Computed values

## bixbyite indium oxide in Ia$\bar{3}$, Ag replacing In (Ag$_{\mathrm{In}}$), charge -1, spin 1/2, on the In site with 6 O at a mean 2.19 Å, about C2 symmetry, nucleus: Ag with 6 O at 2.12 to 2.52 Å, part of the defect and with the most spin
HSE06 results
remark: transition-metal guests' couplings missed their lab check; the orbital term is left out, and may be large
¹⁰⁷Ag isotropic hyperfine parameter A$_{iso}$: 127 MHz
silver-107 anisotropic hyperfine interaction parameter b (with A∥ = a + 2b): 34.6 MHz

## wurtzite zinc oxide in P6$_{3}$mc, pair made of S replacing O and Ag replacing Zn (S$_{\mathrm{O}}$–Ag$_{\mathrm{Zn}}$), charge 0, spin 1/2, about C3v symmetry, nucleus: Ag with 3 O at 2.19 to 2.21 Å and 1 S at 2.32 Å, part of the defect and with the most spin
PBEsol on HSE06 geometries results
remark: transition-metal guests' couplings missed their lab check; the orbital term is left out, and may be large
¹⁰⁷Ag isotropic hyperfine parameter A$_{iso}$: 39.8 MHz
silver-107 anisotropic hyperfine interaction parameter b (with A∥ = a + 2b): -23.6 MHz